Computed values

crystal  case  theory  calculated density [g cm⁻³]  effective infrared-active mode frequency [cm-1]
monoclinic ZrO$_2$, space group P21/c, doped with calcium (3.12% of cation sites) and containing 1.56% compensating oxygen vacancies  stress-free, one quasi-random Zr31CaO63 cell  r²SCAN+rVV10  5.708  346